{"compound": "cubic diamond (C)", "system": "Co_C, charge +1, no free-carrier scattering", "method": "r2SCAN + T-matrix and Boltzmann transport", "remark": "this method missed its lab check on dopants that give free carriers", "critical defect concentration for a 10% drop in κ_L at 300 K [cm^-3]": 1.6e+18, "critical defect concentration for a 50% drop in κ_L at 300 K [cm^-3]": 2.6e+19}
{"compound": "wurtzite GaN", "space_group": "P6_3mc", "system": "nitrogen monovacancy (V_N), charge +3, no free-carrier scattering, averaged over directions", "method": "HSE06 (partly with r2SCAN force constants) + T-matrix and Boltzmann transport", "remark": "the same calculation in r2SCAN missed its lab check on dopants that give free carriers; the defect's scattering is probably a little low; a lower structure may have been missed; this charge state may not be the stable one", "critical defect concentration for a 10% drop in κ_L at 300 K [cm^-3]": 4.2e+18, "critical defect concentration for a 50% drop in κ_L at 300 K [cm^-3]": 5.9e+19}
{"compound": "zinc-blende GaP", "space_group": "F-43m", "system": "As_P, neutral", "method": "PBEsol (partly with r2SCAN force constants) + T-matrix and Boltzmann transport", "remark": "the same calculation in r2SCAN missed its lab check", "critical defect concentration for a 10% drop in κ_L at 300 K [cm^-3]": 1.1e+19, "critical defect concentration for a 50% drop in κ_L at 300 K [cm^-3]": 2.2e+20}
{"compound": "zinc-blende BP", "space_group": "F-43m", "system": "Hf_B, charge +1, Hf relaxed off the site, no free-carrier scattering", "method": "PBEsol (partly with r2SCAN force constants) + T-matrix and Boltzmann transport", "remark": "the same calculation in r2SCAN missed its lab check on dopants that give free carriers; from a small supercell, whose images affect the defect strongly", "critical defect concentration for a 10% drop in κ_L at 300 K [cm^-3]": 7.6e+17, "critical defect concentration for a 50% drop in κ_L at 300 K [cm^-3]": 1.4e+19}
{"compound": "wurtzite ZnO", "system": "Se_O, neutral, averaged over directions", "method": "HSE06 (partly with r2SCAN force constants) + T-matrix and Boltzmann transport", "remark": "the same calculation in r2SCAN missed its lab check", "critical defect concentration for a 10% drop in κ_L at 300 K [cm^-3]": 1.1e+19, "critical defect concentration for a 50% drop in κ_L at 300 K [cm^-3]": 2.6e+20}
{"compound": "bixbyite In2O3", "space_group": "Ia-3", "system": "Be on In's site, C2-symmetric In site, charge -1, Be relaxed off the site, no free-carrier scattering", "method": "HSE06 (partly with r2SCAN force constants) + T-matrix and Boltzmann transport", "remark": "the same calculation in r2SCAN missed its lab check on dopants that give free carriers; the defect's scattering is probably a little low", "critical defect concentration for a 10% drop in κ_L at 300 K [cm^-3]": 6.1e+19}
{"compound": "c-boron arsenide", "system": "zinc atom occupying a boron lattice site, defect charge -1, carrier-phonon scattering not included", "method": "HSE06 (partly with r2SCAN force constants) + T-matrix and Boltzmann transport", "remark": "the same calculation in r2SCAN missed its lab check on dopants that give free carriers", "critical defect concentration for a 10% drop in κ_L at 300 K [cm^-3]": 4.4e+17, "critical defect concentration for a 50% drop in κ_L at 300 K [cm^-3]": 4.9e+18}
{"compound": "wurtzite BeO", "system": "beryllium monovacancy (V_Be), charge -2, no free-carrier scattering, averaged over directions", "method": "r2SCAN + T-matrix and Boltzmann transport", "remark": "this method missed its lab check on dopants that give free carriers; the defect's scattering is probably a little low; a lower structure may have been missed; this charge state may not be the stable one", "critical defect concentration for a 10% drop in κ_L at 300 K [cm^-3]": 8.3e+18, "critical defect concentration for a 50% drop in κ_L at 300 K [cm^-3]": 1e+20}
{"compound": "alpha-Al2O3", "system": "P_O, charge +5, P relaxed off the site, like an interstitial beside a vacancy, no free-carrier scattering, averaged over directions", "method": "PBEsol (partly with r2SCAN force constants) + T-matrix and Boltzmann transport", "remark": "the same calculation in r2SCAN missed its lab check on dopants that give free carriers; the defect's scattering is probably a little low", "critical defect concentration for a 10% drop in κ_L at 300 K [cm^-3]": 1.3e+19, "critical defect concentration for a 50% drop in κ_L at 300 K [cm^-3]": 1.8e+20}
{"compound": "rutile SnO2", "space_group": "P42/mnm", "system": "Ca on Sn's site, charge -2, no free-carrier scattering, averaged over directions", "method": "HSE06 (partly with r2SCAN force constants) + T-matrix and Boltzmann transport", "remark": "the same calculation in r2SCAN missed its lab check on dopants that give free carriers; the defect's scattering is probably a little low", "critical defect concentration for a 10% drop in κ_L at 300 K [cm^-3]": 4.1e+19, "critical defect concentration for a 50% drop in κ_L at 300 K [cm^-3]": 6.3e+20}
{"compound": "4H-SiC", "space_group": "P6_3mc", "system": "Mn_Si, 4H polytype, quasi-cubic (k) Si site, charge +1, 2 unpaired electrons, no free-carrier scattering, averaged over directions", "method": "r2SCAN + T-matrix and Boltzmann transport", "remark": "this method missed its lab check on dopants that give free carriers; the defect's scattering is probably a little low; leaves out scattering by the defect's spin or reorientation", "critical defect concentration for a 10% drop in κ_L at 300 K [cm^-3]": 7.2e+18, "critical defect concentration for a 50% drop in κ_L at 300 K [cm^-3]": 1.4e+20}
{"compound": "ZnInGaO4", "space_group": "R3m", "system": "As_In, ordered model, charge +2, no free-carrier scattering, averaged over directions", "method": "HSE06 (partly with r2SCAN force constants) + T-matrix and Boltzmann transport", "remark": "the same calculation in r2SCAN missed its lab check on dopants that give free carriers; the defect's scattering is probably a little low; the real, disordered material conducts heat much less well", "critical defect concentration for a 10% drop in κ_L at 300 K [cm^-3]": 6e+19}
{"compound": "monoclinic Ga2O3", "system": "Er_Ga, octahedral Ga site, neutral, averaged over directions", "method": "PBEsol (partly with r2SCAN force constants) + T-matrix and Boltzmann transport", "remark": "the same calculation in r2SCAN missed its lab check", "critical defect concentration for a 10% drop in κ_L at 300 K [cm^-3]": 2.3e+19, "critical defect concentration for a 50% drop in κ_L at 300 K [cm^-3]": 5.5e+20}
{"compound": "w-AlN", "system": "B_i, charge +3, no free-carrier scattering, averaged over directions", "method": "r2SCAN + T-matrix and Boltzmann transport", "remark": "this method missed its lab check on dopants that give free carriers; the defect's scattering is probably a little low", "critical defect concentration for a 10% drop in κ_L at 300 K [cm^-3]": 3.7e+18, "critical defect concentration for a 50% drop in κ_L at 300 K [cm^-3]": 5.3e+19}
{"compound": "cubic GaAs", "system": "O_i, charge -2, no free-carrier scattering", "method": "r2SCAN + T-matrix and Boltzmann transport", "remark": "this method missed its lab check on dopants that give free carriers; the defect's scattering is probably a little low", "critical defect concentration for a 10% drop in κ_L at 300 K [cm^-3]": 8.9e+18, "critical defect concentration for a 50% drop in κ_L at 300 K [cm^-3]": 1.2e+20}
{"compound": "ZB InP", "system": "Ca_In, charge -1, no free-carrier scattering", "method": "HSE06 (partly with r2SCAN force constants) + T-matrix and Boltzmann transport", "remark": "the same calculation in r2SCAN missed its lab check on dopants that give free carriers; the defect's scattering is probably a little low", "critical defect concentration for a 10% drop in κ_L at 300 K [cm^-3]": 1.8e+18, "critical defect concentration for a 50% drop in κ_L at 300 K [cm^-3]": 3.2e+19}